Computed values

When the reaction RuF5* + AlH3* → AlH3F* + RuF4* on Ru(0001) is calculated with r2SCAN+rVV10//rev-vdW-DF2 (remark: the same calculation in rev-vdW-DF2 missed its lab check), the barrier height from the separately adsorbed reactants is 0.28 eV.
We ran rev-vdW-DF2 on the Langmuir–Hinshelwood step N(CH<sub>3</sub>)<sub>2</sub>* + H<sub>2</sub>O* → HN(CH<sub>3</sub>)<sub>2</sub>* + OH* on Mo(110) (remark: this method missed its lab check) and found that its barrier height from the separately adsorbed reactants is 0.43 eV.
When the reaction IrCp(CO)2* + O* → Ir(cyclo[CCHCHCHCH])(CO)2* + OH* on Ir(211) is calculated with rev-vdW-DF2 (remark: this method missed its lab check; a pose with a barely broken bond is lower), the barrier height from the separately adsorbed reactants is 2.16 eV.
When the reaction Rh(cod)(Cp)* + O* → Rh(cyclo[CH2CH2CHCHCH2CHCHCH])(Cp)* + OH* on Rh(111) precovered with 5.1 O per nm² (1.57 nm² cell, cod: 1,5-cyclooctadiene) is calculated with rev-vdW-DF2 (remark: this method missed its lab check on clean surfaces' barriers), the barrier height from the separately adsorbed reactants is 1.39 eV.